{"formula": "Nb2Te2Se", "sg": "P21/m", "xc": "PBEsol", "logarithmically averaged phonon energy ħω_log including SOC [meV]": 12.7, "clean-limit London penetration depth with spin-orbit coupling [nm]": 135, "ξ0 (clean limit, with SOC) [nm]": 136, "relative spread of the superconducting gap Δk across the Fermi surface with spin–orbit coupling (SOC) [%]": 87, "product λ⟨ω²⟩ of EPC constant and mean square phonon frequency (SOC included) [meV²]": 153}
{"formula": "tetragonal Nb3Se2", "sg": "I4/mmm", "xc": "PBEsol", "logarithmically averaged phonon energy ħω_log including SOC [meV]": 17.8, "clean-limit London penetration depth with spin-orbit coupling [nm]": 55, "ξ0 (clean limit, with SOC) [nm]": 3585, "product λ⟨ω²⟩ of EPC constant and mean square phonon frequency (SOC included) [meV²]": 151}